Calculations on the intermediate formed during In–N scission of the InN model cluster In(OH)F(H2O)-NHIn(OH)2(H2O) by aqueous HCl (3 further explicit waters, etchant at 1 mol/L, its parts already together, a path on which the metal first binds the new group; at this point: with the bond whole and a new group other than water on the metal) with ωB97M-V/SMD//B3LYP-D4 yield a In-N Wiberg bond order (bond to the leaving group) of 0.46, an intrinsic atomic orbital charge on the central In of 1.47 e, an intrinsic atomic orbital charge on the leaving N of -1.01 e and a In-Cl Wiberg bond order (new bond) of 0.72.
With ωB97M-V/SMD//B3LYP-D4, we obtain for the second activated complex formed as F⁻ breaks the In–N bond of In(OH)F(H2O)-NHIn(OH)2(H2O) (a cluster mimicking InN) in aqueous solution (3 further explicit waters, etchant at 1 mol/L, a path on which the metal first binds the new group; at this point: In-N breaks) a In-N Wiberg bond order (bond to the leaving group) of 0.11, an intrinsic atomic orbital charge on the central In of 1.61 e and an intrinsic atomic orbital charge on the leaving N of -1.04 e.
With ωB97M-V/SMD//B3LYP-D4, we obtain for the second saddle point on the path by which HF and H3O⁺ together cleave the In–N bond of the InN model compound In(OH)F(H2O)-NHIn(OH)2(H2O) in water (3 further explicit waters, etchant at 1 mol/L, its parts already together, a path on which the metal first binds the new group; at this point: In-N breaks and H transfer) a In-N Wiberg bond order (bond to the leaving group) of 0.10, an intrinsic atomic orbital charge on the central In of 1.66 e and an intrinsic atomic orbital charge on the leaving N of -1.01 e.
Calculations on aqueous [In(OH)3-NH2]⁻ (initial state, bond at the dash not yet attacked) with ωB97M-V/SMD//B3LYP-D4 (remark: continuum solvation is poor at so high a charge) yield a In-N Wiberg bond order (bond to the leaving group) of 0.70, an intrinsic atomic orbital charge on the central In of 1.53 e, an intrinsic atomic orbital charge on the leaving N of -1.10 e, a HOMO energy of -9.158 eV and a LUMO energy (may be a diffuse state) of 0.344 eV.
Calculations on the intermediate in the aqueous cleavage of the In-N bond of In(OH)F(H2O)-NHIn(OH)2(H2O) (a cluster model of InN) by F⁻ (3 further explicit waters, etchant at 1 mol/L, a path on which the metal first binds the new group; at this point: with the bond whole and a new group other than water on the metal) with ωB97M-V/SMD//B3LYP-D4 yield a In-N Wiberg bond order (bond to the leaving group) of 0.42, an intrinsic atomic orbital charge on the central In of 1.56 e and an intrinsic atomic orbital charge on the leaving N of -1.01 e.
With ωB97M-V/SMD//B3LYP-D4, we obtain for the first intermediate in the aqueous oxidation of the In-N bond of In(OH)2(H2O)-NH2 (a cluster model of InN) by Br2 (3 further explicit waters, etchant at 1 mol/L, multistep oxidation; at this point: with the bond whole and no new group other than water on the metal) a In-N Wiberg bond order (bond to the leaving group) of 0.40, an intrinsic atomic orbital charge on the central In of 1.60 e and an intrinsic atomic orbital charge on the leaving N of -0.80 e.
With ωB97M-V/SMD//B3LYP-D4, we obtain for the transition state in the aqueous cleavage of the In-N bond of In(OH)2(H2O)-NHIn(OH)2(H2O) (a cluster model of InN) by OH⁻ (3 further explicit waters, etchant at 1 mol/L, hydrolysis; at this point: In-N breaks) a In-N Wiberg bond order (bond to the leaving group) of 0.09, an intrinsic atomic orbital charge on the central In of 1.57 e and an intrinsic atomic orbital charge on the leaving N of -1.03 e.
Calculations on the first transition state in the aqueous oxidation of the In-N bond of In(OH)2(H2O)-NH2 (a cluster model of InN) by H2O2 (3 further explicit waters, etchant at 1 mol/L, multistep oxidation; at this point: In-O forms) with ωB97M-V/SMD//B3LYP-D4 yield a In-N Wiberg bond order (bond to the leaving group) of 0.39, an intrinsic atomic orbital charge on the central In of 1.60 e, an intrinsic atomic orbital charge on the leaving N of -0.80 e and a In-O Wiberg bond order (forming bond) of 0.06.